First-principles data

Crystal, Symmetry, System, Functional, Surface energy [J/m2]
tetragonal Ta4Co3Au2 intermetallic, #139, (001) face, DFT (r2SCAN), 1.97